Computed values

Compound  System  Theory  Result
low quartz (silica)  complex of substitutional C on the Si site and substitutional F on the O site, charge 0, C1 symmetry  HSE06 at r2SCAN's lattice  mean distance from C to 3 O neighbours (for the defect's C) 1.356 Å; bond length F-Si (at the defect) 1.572 Å
sapphire (alumina)  substitutional C on the Al site, charge +1, C3 symmetry  RPBE at r2SCAN's lattice  mean distance from C to 3 O neighbours (for the defect's C) 1.306 Å